DFT results

When a C atom (in CH3; bonded to 3 H, and to Si of the surface) of reacted AlMe2(OiPr) (split into C4H10AlO (on O) and CH3 (on Si)) on amorphous SiO2 with 4.1 OH per nm² (coverage 0.69 per nm²) is calculated with r2SCAN ΔSCF on r2SCAN+rVV10 geometries (remark: its lab check passed, but had no case like this; one small patch, and a learned potential made the glass; the surface is metastable, as it has a lower form; other products may be lower), the core-level C 1s binding energy (from the vacuum level of the adsorbate-free surface, calibrated to one measured line) is 290.16 eV.